DFT results

Within r2SCAN+rVV10, a Ge•(Si₂Ge) dangling bond near the relaxed Si0.25Ge0.75(001)/SiO2 boundary (0.9 Å into the Si0.25Ge0.75 from interface 1, total charge 0, reaction: among the atoms of Ge• + HCl, a step that breaks Cl-H and forms Ge-H and Si-Cl) (remark: one path at one site in one model; only one step of a longer route, starting from an intermediate; not checked against measurements) is found to have an energy of the initial state relative to the neutral dangling bond alone and HCl in the gas of -0.16 eV.